DFT results

Q: What does r2SCAN+U give for the (1 0 -2) monoclinic MgMn2(PO4)2 surface [No. 14]?
A: The specific surface energy is 0.6 J m-2.

Task: estimate the r²SCAN result for the (0 1 1) orthorhombic Ho2S surface [No. 62].
Answer: specific surface energy 0.9 J m-2

Q: What does r²SCAN give for the (213) surface of ZrMnFe [Amm2]?
A: The specific surface energy is 2.1 J m-2.

Q: What does r²SCAN give for the (1 1 0) tetragonal Gd4Co3Ga16 surface [No. 123]?
A: The specific surface energy is 1.3 J m-2.

Task: estimate the r²SCAN result for the (0 1 0) orthorhombic Ti3GaN surface [No. 63].
Answer: specific surface energy 2.4 J m-2

Q: What does r2SCAN+rVV10 give for the (0 0 1) tetragonal AgHg2AlTe4 surface [No. 82]?
A: The specific surface energy is 0.4 J m-2.

Task: estimate the r²SCAN result for the (0001) rhombohedral Zr6AlO surface [No. 148].
Answer: specific surface energy 1.6 J m-2

Task: estimate the r²SCAN result for the (0 0 1) orthorhombic Mn5As4 surface [No. 36].
Answer: specific surface energy 0.8 J m-2

Q: What does r2SCAN+rVV10 give for the (20-21) hexagonal Dy surface [No. 194]?
A: The specific surface energy is 1.3 J m-2.

Q: What does r²SCAN give for the (2 1 2) tetragonal ErNiRh2B surface [No. 123] (spin-paired calculation)?
A: The specific surface energy is 2.4 J m-2.

Q: What does r2SCAN+rVV10 give for the (0 0 1) orthorhombic Sc2NiAs surface [No. 38] (spin-paired calculation)?
A: The specific surface energy is 1.4 J m-2.

Task: estimate the r²SCAN result for the (1 0 2) tetragonal Ga4SnSb2Se surface [No. 121].
Answer: specific surface energy 0.6 J m-2

Task: estimate the r²SCAN result for the (1 0 0) tetragonal BiCuOSe surface [No. 129].
Answer: specific surface energy 0.5 J m-2

Q: What does r²SCAN give for the (0 0 1) monoclinic AgNiPd2O6 surface [No. 12]?
A: The specific surface energy is 0.5 J m-2.

Q: What does r2SCAN+rVV10 give for the (4 0 1) monoclinic Sb2TeS2 surface [No. 12]?
A: The specific surface energy is 0.2 J m-2.

Q: What does r²SCAN give for the (2 1 0) cubic HfCu4Cd surface [No. 216]?
A: The specific surface energy is 2.0 J m-2.

Q: What does r2SCAN+rVV10 give for the (0 0 1) monoclinic BiSb3S6 surface [No. 11]?
A: The specific surface energy is 0.3 J m-2.

Q: What does r2SCAN+rVV10 give for the (1 0 3) tetragonal ZnBeO2 surface [No. 122]?
A: The specific surface energy is 1.8 J m-2.

Task: estimate the r²SCAN result for the (2 0 1) monoclinic La2C2Se surface [No. 15].
Answer: specific surface energy 0.8 J m-2

Q: What does r2SCAN+rVV10 give for the (02-21) rhombohedral Nb2CuAl3 surface [No. 166]?
A: The specific surface energy is 2.5 J m-2.

Q: What does r²SCAN give for the (1 0 0) tetragonal TaW7 surface [No. 123]?
A: The specific surface energy is 3.5 J m-2.

Task: estimate the r²SCAN result for the (110) surface of Rb4TeO5 [I4].
Answer: specific surface energy 0.3 J m-2

Task: estimate the r²SCAN result for the (31-1) surface of TlBa2NbO6 [C2/m].
Answer: specific surface energy 1.0 J m-2

Task: estimate the r²SCAN result for the (0 0 1) orthorhombic ZrFeCo surface [No. 74].
Answer: specific surface energy 2.4 J m-2